First-principles data

Task: estimate the r2SCAN+rVV10 result for a Mo atom (in F5Mo; bonded to 5 F, and to O of the surface) of reacted MoF6 (split into F5MoO (with O from the slab, on In) and F (on In)) on bare bixbyite In2O3(111) (coverage 0.56 per nm²) (remark: other products may be lower).
Answer: minimum bond distance r_min(Mo–F) 1.83 angstrom, length of the longest molybdenum–fluorine bond 2.07 angstrom, Mo–O bond length to the surface 1.66 angstrom and z coordinate relative to the highest non-hydrogen atom of the slab without adsorbate 2.3 angstrom